Compound  System  Functional  Remark  Isotropic ¹⁷⁷Hf hyperfine coupling a [MHz]  Axial ¹⁷⁷Hf hyperfine coupling b (A∥ = a + 2b) [MHz]
monoclinic hafnia  Cu$_{\mathrm{i}}$-La$_{\mathrm{Hf}}$, charge +1, spin 1/2, about C1 symmetry, nucleus: Hf with 7 O at 2.06 to 2.21 Å and 1 Cu at 2.56 Å, 2.56 Å from the atom with the most spin  r2SCAN on HSE06 geometries  hardly checked against measurements for such a metal; the isotropic part lacks core polarization  -5.89  -0.31